Simulation summary

Task: estimate the SOGGA result for La2Zn5Sn3 (space group P-4m2).
Answer: formation energy from the elements -0.33 eV/atom

Q: What does PBEsol give for tetragonal tantalum(IV) oxide (TaO2) (space group I41/amd)?
A: The formation energy from the elements is -2.65 eV/atom.

Task: estimate the MACE-MPA-0 (machine-learned potential) result for monoclinic MgSr2BaTe4 (space group P2/m).
Answer: formation energy from the elements -1.46 eV/atom

Q: What does optB88-vdW give for orthorhombic AuGe4 (space group Ccce)?
A: The formation energy from the elements is 0.16 eV/atom.

Q: What does PET-MAD-S 1.6 (machine-learned potential) give for triclinic MoTaTi2C3 (space group P-1) (P-1 order with 60% unlike pairs)?
A: The formation energy from the elements is -0.74 eV/atom.

Q: What does r2SCAN give for tetragonal CrTi4C2N3 (space group I4mm) (remark: not the ground state; doubtful)?
A: The formation energy from the elements is -1.37 eV/atom.

Q: What does HSE06 give for hexagonal Bi2HgHf6 (space group P-62m)?
A: The formation energy from the elements is -0.17 eV/atom.

Task: estimate the PBEsol result for hexagonal CaSrNI (space group P-6m2).
Answer: formation energy from the elements -1.29 eV/atom

Q: What does r2SCAN give for orthorhombic HfK2Cs2Se4 (space group C222)?
A: The formation energy from the elements is -1.46 eV/atom.

Q: What does BLYP give for tetragonal ScBa2S4 (space group I4/mmm) (remark: doubtful: it includes the strain energy of another functional's geometry)?
A: The formation energy from the elements is -2.03 eV/atom.

Task: estimate the LDA result for pyrite-type MgSe2.
Answer: formation energy from the elements -0.86 eV/atom

Q: What does HSE06 give for LaLu5N6 (space group C2/m) (remark: doubtful: it includes the strain energy of another functional's geometry)?
A: The formation energy from the elements is -1.74 eV/atom.

Q: What does TM give for La2CoO4 (space group Cmce) (spins ferromagnetic) (remark: doubtful: it includes the strain energy of another functional's geometry)?
A: The formation energy from the elements is -2.79 eV/atom.

Task: estimate the PET-OMat-S (machine-learned potential) result for tetragonal Ni3CoY2Si4 (space group P-4m2).
Answer: formation energy from the elements -0.83 eV/atom

Q: What does r2SCAN give for orthorhombic ScAgSe2 (space group Ama2)?
A: The formation energy from the elements is -1.10 eV/atom.

Task: estimate the r2SCAN result for monoclinic Mo2WTaS8 (space group Cm) (remark: doubtful: it includes the strain energy of another functional's geometry).
Answer: formation energy from the elements -1.01 eV/atom

Q: What does LDA give for trigonal Ge3Sn2S3Se7 (space group P3m1) (remark: doubtful: it includes the strain energy of another functional's geometry)?
A: The formation energy from the elements is -0.26 eV/atom.

Q: What does PET-MAD-S 1.6 (machine-learned potential) give for monoclinic InSb3S2Se2Te2 (space group Cm) (remark: doubtful: it includes the strain energy of another functional's geometry)?
A: The formation energy from the elements is -0.34 eV/atom.

Task: estimate the r2SCAN result for InGaAl2O6 (space group Cm).
Answer: formation energy from the elements -2.52 eV/atom

Task: estimate the PET-OMat-S (machine-learned potential) result for Mn5PtNi2 (space group I4/mmm).
Answer: formation energy from the elements -0.10 eV/atom

Q: What does r2SCAN give for orthorhombic HgPbSe2 (space group Pnma)?
A: The formation energy from the elements is -0.42 eV/atom.

Task: estimate the SevenNet-l3i5 (machine-learned potential) result for Sr2RhNiSi2 (space group P-4m2).
Answer: formation energy from the elements -0.66 eV/atom

Q: What does PET-OMat-S (machine-learned potential) give for trigonal Al2Ti4CN (space group P-31m)?
A: The formation energy from the elements is -0.98 eV/atom.

Q: What does LDA give for C16H4F6P2O2 (space group P-1) (remark: doubtful: it includes the strain energy of another functional's geometry)?
A: The formation energy from the elements is -0.42 eV/atom.